* Ti(SO4)(OH)2 in P21/c: DFT-HSE06 calculated direct band gap 5.19 eV
* Na2CuCr2O8 in P-1: r2SCAN+U+rVV10 shear elastic modulus 20 GPa, Young modulus 52 GPa
* tetragonal SeO2 in P42/mbc: DFT-r2SCAN mass density 4.05 g cm⁻³, energy relative to competing phases -206 meV/atom, cohesive energy 3.44 eV/atom [expt.: density 4.15 g/cm³ (downeyite)]
* tetragonal AlTi35N40 in P4mm: DFT-r2SCAN mass density 4.89 g cm⁻³, energy relative to competing phases 82 meV/atom, cohesive energy 6.52 eV/atom, density of states at the Fermi level 0.33 per eV per atom
* Co5GaSb2 in P63mc: DFT-r2SCAN mass density 8.47 g cm⁻³, energy relative to competing phases 201 meV/atom, cohesive energy 3.84 eV/atom, density of states at the Fermi level 0.45 per eV per atom
* orthorhombic TiAu2Al5(0 0 1) slab in Pmma, slab: large: DFT-r2SCAN fluorine adsorption energy calculated with the r²SCAN functional 0.70 eV
* orthorhombic LiNdTi2O6 in Pmc21: DFT-HSE06 (remark: 4f levels left out) calculated direct band gap 4.82 eV, calculated fundamental gap including spin–orbit effects 4.72 eV
* tetragonal LaRhAsO in P4/nmm: DFT-r2SCAN mass density 7.56 g cm⁻³, energy relative to competing phases -98 meV/atom, cohesive energy 5.94 eV/atom, density of states at the Fermi level 0.38 per eV per atom
* tetragonal CrPt2 in I4/mmm: DFT-r2SCAN formation energy -0.4 eV/atom
* Pd3Cu22Ag2Au9 in C2/m, (001) surface: DFT-r2SCAN work function Φ 4.7 eV
* Cu6Ge in R-3m: DFT-r2SCAN mass density 8.97 g cm⁻³, energy relative to competing phases 35 meV/atom, cohesive energy 3.86 eV/atom, density of states at the Fermi level 0.27 per eV per atom
* tetragonal Y2Bi4O8Te in P4/mmm: r2SCAN+rVV10 net spin moment 0.0 μB per atom
* orthorhombic AgNb2O6 in Pbcn: DFT-r2SCAN largest site-resolved magnetic moment 0.48 μB, μ0M 0.00 T, magnetic energy difference ΔE = E_other − EFM (lowest-energy other order) -7 meV per magnetic atom
* tetragonal NaLaTi2Bi2O2 in P4/nmm: r2SCAN+rVV10 formation energy -1.8 eV/atom
* LaBr2 in P-3m1: r2SCAN+D4 mass density 4.92 g cm⁻³, energy relative to competing phases 105 meV/atom, density of states at the Fermi level 0.71 per eV per atom
* KMoO3 in Pm-3m, (100) surface: DFT-r2SCAN γ_surf 0.9 J/m²